DFT results

NdAgThTe$_4$ (space group P2/m, No. 10) was studied in r²SCAN+rVV10, where its shear modulus equals 13 GPa and its elastic modulus (E) equals 33 GPa.
Within r²SCAN+U, Cu2NiMn3O8 (space group Cm) is found to have a shear modulus of 54 GPa and an elastic modulus (E) of 146 GPa.
NaGaSe$_2$ (space group Pna2$_1$, No. 33) was studied in r²SCAN+rVV10, where its shear modulus equals 15 GPa and its elastic modulus (E) equals 37 GPa.
Within r2SCAN, Ta$_2$Si$_3$As (space group Pmma, No. 51) is found to have a shear modulus of 131 GPa and an elastic modulus (E) of 316 GPa.
KScO2 (space group R-3m) was studied in r2SCAN, where its shear modulus equals 69 GPa and its elastic modulus (E) equals 172 GPa.
Li$_9$Sr$_8$MgGa$_8$Al$_{12}$Si$_2$N$_{31}$ (space group P1, No. 1) was studied in r2SCAN, where its shear modulus equals 81 GPa and its elastic modulus (E) equals 200 GPa.
Within r²SCAN+rVV10, Ba$_{11}$Sb$_4$Te$_5$ (space group Cc, No. 9) is found to have a shear modulus of 17 GPa and an elastic modulus (E) of 43 GPa.
Within r2SCAN, monoclinic Pr$_2$SiO$_4$Te is found to have a shear modulus of 39 GPa and an elastic modulus (E) of 100 GPa.
Within r2SCAN, Nb$_{12}$Sb$_7$Te$_{21}$ (space group R3m, No. 160) is found to have a shear modulus of 67 GPa and an elastic modulus (E) of 164 GPa.
IrBiSb (space group P2$_1$/c, No. 14) was studied in r2SCAN, where its shear modulus equals 69 GPa and its elastic modulus (E) equals 172 GPa.
LaC$_9$ (space group P-62m, No. 189) was studied in r²SCAN+rVV10, where its shear modulus equals 96 GPa and its elastic modulus (E) equals 236 GPa.
Within r2SCAN, Ba$_3$SrGe$_2$ (space group P-62m, No. 189) is found to have a shear modulus of 15 GPa and an elastic modulus (E) of 37 GPa.
Al$_{2}$Au$_{2}$Pr (space group P4/nmm) was studied in r2SCAN, where its shear modulus equals 44 GPa and its elastic modulus (E) equals 117 GPa.
ZnP$_6$ON$_{10}$ (space group C2/m, No. 12) was studied in r²SCAN+rVV10, where its shear modulus equals 106 GPa and its elastic modulus (E) equals 265 GPa.
Within r2SCAN, InAlSeS (space group C2/c, No. 15) is found to have a shear modulus of 7 GPa and an elastic modulus (E) of 19 GPa.
Rb$_2$LiCeF$_6$ (space group Fm-3m, No. 225) was studied in r²SCAN+U, where its shear modulus equals 16 GPa and its elastic modulus (E) equals 42 GPa.
Ba$_2$SrSi$_4$ (space group P4$_2$/mnm, No. 136) was studied in r2SCAN, where its shear modulus equals 22 GPa and its elastic modulus (E) equals 55 GPa.
Ru$_8$PdPt (space group R3m, No. 160) was studied in r2SCAN, where its shear modulus equals 156 GPa and its elastic modulus (E) equals 401 GPa.
Cd$_4$SeS$_3$ (space group R-3m, No. 166) was studied in r2SCAN, where its shear modulus equals 37 GPa and its elastic modulus (E) equals 97 GPa.
Li$_3$Sb(OH)$_6$Cl$_2$ (space group R-3m, No. 166) was studied in r2SCAN, where its shear modulus equals 16 GPa and its elastic modulus (E) equals 40 GPa.
Within r²SCAN+rVV10, In$_3$SnTe$_3$I$_2$ (space group P3m1, No. 156) is found to have a shear modulus of 11 GPa and an elastic modulus (E) of 28 GPa.
Within r2SCAN, MgTi$_4$Ni$_5$Pd$_{10}$ (space group P4/m, No. 83) is found to have a shear modulus of 89 GPa and an elastic modulus (E) of 231 GPa.
Ti2GeC MAX phase (space group P63/mmc) was studied in r2SCAN, where its shear modulus equals 114 GPa and its elastic modulus (E) equals 279 GPa.
Co$_3$IrGe$_3$Sb$_6$Se$_3$ (space group R-3, No. 148) was studied in r²SCAN+rVV10, where its shear modulus equals 58 GPa and its elastic modulus (E) equals 146 GPa.
Bi$_3$Sb$_2$Te$_2$ (space group C2/m, No. 12) was studied in r²SCAN+rVV10, where its shear modulus equals 13 GPa and its elastic modulus (E) equals 34 GPa.
Within r2SCAN, V2Fe (space group I4/mmm) is found to have a shear modulus of 80 GPa and an elastic modulus (E) of 200 GPa.
Within r²SCAN+rVV10, Rh5Bi8 (space group C2/m) is found to have a shear modulus of 25 GPa and an elastic modulus (E) of 68 GPa.
NiSe (space group Cmcm, No. 63) was studied in LDA, where its shear modulus equals 41 GPa and its elastic modulus (E) equals 110 GPa.
half-Heusler NbRuSb (space group F-43m) was studied in r2SCAN, where its shear modulus equals 73 GPa and its elastic modulus (E) equals 194 GPa.
ThPt$_{63}$ (space group Fm-3m, No. 225) was studied in r2SCAN, where its shear modulus equals 56 GPa and its elastic modulus (E) equals 157 GPa.
Ti$_5$Nb$_3$N$_{10}$ (space group Amm2, No. 38) was studied in r2SCAN, where its shear modulus equals 172 GPa and its elastic modulus (E) equals 425 GPa.
Ni4GaSi7 (space group I-42m) was studied in r2SCAN, where its shear modulus equals 74 GPa and its elastic modulus (E) equals 194 GPa.